| Formula | Case | Method | Remark | ¹⁷O quadrupolar coupling constant C_Q [MHz] |
|---|---|---|---|---|
| amorphous InGaZnO4 | O atom (bonded to 1 In and 2 Ga; 3.32 Å from the defect) at an O vacancy holding two H (charge +2; as one H on metal and a hydroxyl; the missing O was bonded to 2 In and 1 Zn; nearest metals In at 2.0 Å, In at 2.3 Å, Zn at 2.7 Å, Ga at 3.4 Å and Ga at 3.6 Å) | HSE06 on r2SCAN geometries | such values missed their lab check; a learned potential made the glass; the structure isn't a minimum in HSE06 | 6.03 |